First-principles data

- ZrCuSn [P6_3/mmc]: rSCAN formation enthalpy -0.41 eV/atom
- Cs2PdSe2 [Immm]: RPA@r²SCAN formation enthalpy -1.08 eV/atom
- CaTi2Pt3 [P4/mmm]: HSE formation enthalpy -0.97 eV/atom
- CdHg3Sn4Se4 [P3m1]: MACE-MPA-0 (machine-learned potential) (remark: doubtful: it relaxed to a cell whose proportions differ from the given one's by over 8%) formation enthalpy -0.23 eV/atom